First-principles data

The ligand transfer F* + HCl → Cl* + HF, which hands Cl to a top Zn atom (originally bonded to 4 F and 1 O) on fluorinated wurtzite ZnO(10-10), with 11.9 F per nm² (1.34 nm² cell) was studied in transition-state theory on rev-vdW-DF2//r2SCAN+rVV10 (remark: r2SCAN+rVV10 missed its lab check on barriers; the surface is metastable, as it has a lower form), where its log10 r (r in s⁻¹ per free site) from the gas phase at 1 Torr, 150 °C equals 4.3, its log10 r (r in s⁻¹ per free site) from the gas phase at 1 Torr, 250 °C equals 4.0, its log10 r (r in s⁻¹ per free site) from the gas phase at 1 Torr, 350 °C equals 3.7, its common logarithm of the elementary-step rate constant in s⁻¹ at 150 °C, referenced to the adsorbed state equals 11.4, its common logarithm of the elementary-step rate constant in s⁻¹ at 250 °C, referenced to the adsorbed state equals 11.5 and its common logarithm of the elementary-step rate constant in s⁻¹ at 350 °C, referenced to the adsorbed state equals 11.6.